{"formula": "Cu₂P₇", "sg": "C2/m", "xc": "DFT (r2SCAN)", "vibrational free energy (50 K) [meV/atom]": 52, "vibrational free energy (100 K) [meV/atom]": 50, "vibrational free energy (200 K) [meV/atom]": 39, "vibrational free energy (298 K) [meV/atom]": 20, "vibrational free energy (600 K) [meV/atom]": -80, "vibrational free energy (1000 K) [meV/atom]": -269}
{"formula": "CdAl₄As₄S", "sg": "R3m", "case": "at 300 K", "xc": "DFT (r2SCAN)", "frequency below which heat is carried (50%) [cm-1]": 76, "frequency below which heat is carried (90%) [cm-1]": 130}